First-principles data

formula & space group & theory & result \\
\hline
monoclinic CuMg$_2$Cl$_6$ & C2/m, monoclinic & r2SCAN+U+rVV10 & formation energy -1.7 eV per atom \\
rhombohedral Ba$_3$MgRhO$_6$ & R-3c, rhombohedral & DFT-r2SCAN & mean electron effective mass 5.50 electron masses \\
Na4BiSc3S8 & R-3m & DFT-r2SCAN & hole mass (in the ab plane) 1.0 m_e; hole mass (along c) 8.8 m_e \\
monoclinic Ti$_3$Co$_4$As$_4$ & Pm, monoclinic & DFT-r2SCAN & states at the Fermi level per eV per atom of its element (Ti 3d) 0.50; states at the Fermi level per eV per atom of its element (Co 3d) 0.51; states at the Fermi level per eV per atom of its element (As 4s) 0.008; states at the Fermi level per eV per atom of its element (As 4p) 0.080 \\
C14H14O3S & P-1 & r2SCAN+rVV10 & volume 9 Å³ per atom \\
CuZnGa & Pnma & DFT-r2SCAN & plasma frequency 7.22 eV; rms Fermi velocity 10.4 ×10⁵ m/s; resistivity times mean free path 10.2 ×10⁻¹⁶ Ω m²; lowest plasma frequency 6.52 eV; highest plasma frequency 8.06 eV; resistivity times mean free path along best axis 8.39 ×10⁻¹⁶ Ω m² \\
orthorhombic CsBBr$_3$ & Pnnm, orthorhombic & r2SCAN+rVV10 & energy above hull 5 meV/atom; cohesive energy 3.50 eV/atom; density 4.20 g/cm³ \\
monoclinic Bi$_2$ZnF$_8$ & C2/m, monoclinic & r2SCAN shifted to the HSE06 gap & refractive index at 589 nm (at 7° from c) 1.72; refractive index at 589 nm (along b) 1.72; refractive index at 589 nm (nearly perpendicular to the bc plane) 1.74 \\